First-principles data

[PET-OMAD-S (machine-learned potential)] Sr5NbV3O15 (P3m1) (remark: doubtful: the cell and its end members may not have kept one structure): ΔE_mix vs. P-3m1 Sr5Nb4O15 and P-3m1 Sr5V4O15 = -9.36 meV per atom
[DFT (LDA)] ScNi2Ge3 (Fmmm), Pt substituting for Ni (5-fold site), 1 in 8: density of electronic states g(E) within roughly 0.4 eV on either side of the Fermi level = 0.521 states/eV per atom
[DFT (PBEsol)] PdCuZn2 (P4/mmm), Ag_{Pd} defect, sublattice concentration 1/8: density of electronic states g(E) within roughly 0.4 eV on either side of the Fermi level = 0.312 states/eV per atom
[hybrid DFT (HSE06)] Ti3Fe (Cmcm): density of electronic states g(E) within roughly 0.4 eV on either side of the Fermi level = 0.882 states/eV per atom
[DFT (PBEsol)] ScVO3 (R-3), (10-11) slab, film thickness 8.5 Å: surface formation energy = 1.77 J/m²
[vdW-DF2] In7PbO12 (P1), middle dopant pair (remark: doubtful: it includes the strain energy of another functional's geometry): pair association energy (negative favors association) = -0.093 eV
[hybrid DFT (HSE06)] Sn2PtSe6 (P-31m), neutral Pt_{Sn} defect, 27-atom supercell, elemental reference states (remark: doubtful: it includes the strain energy of another functional's geometry): defect formation enthalpy ΔH_f = -0.29 eV
[DFT (PBEsol)] HfZrMoRh (P4mm), neutral Hf vacancy, 32-atom cell, from the pure elements: defect formation enthalpy ΔH_f = 4.53 eV
[DFT (r2SCAN)] Ta2V2CN3 (P3m1), (11-20) slab, film thickness 7.8 Å: average nearest-neighbor distance ⟨d_NN⟩ = 1.912 angstrom, distance between the top and bottom atomic planes of the slab = 6.730 angstrom, shortest nearest-neighbor distance = 1.822 angstrom
[HSE12] WMo3Se4Te4 (Pmm2): theoretical largest eigenvalue gap in the neighborhood of the Fermi level = 1.387 eV, theoretical E_LUMO − E_HOMO = 1.387 eV
[WC] Au8In2SnPbSb4 (Cmmm): density of electronic states g(E) within roughly 0.4 eV on either side of the Fermi level = 0.436 states/eV per atom
[TM] Au2AgIn2Sn (P-4m2), neutral In_{Ag} defect, 24-atom supercell, elemental reference states (remark: doubtful: it includes the strain energy of another functional's geometry): defect formation enthalpy ΔH_f = -0.93 eV